Compound; Space group; Method; ρλ along the worst axis [×10⁻¹⁶ Ω m²]
IrGe2; I4/mcm, no. 140; DFT (r2SCAN); 16.9
VTe2; R3m, no. 160; r2SCAN+rVV10; 478
Sc2FeRu4RhB2; P4/mbm; DFT (r2SCAN); 34.3
AgCu5S4; Pmmn; DFT (r2SCAN); 105